DFT results

formula  symmetry  method  V/N [A^3/atom]
trigonal Sn6CuAu5  P-31m, trigonal  r2SCAN  22.2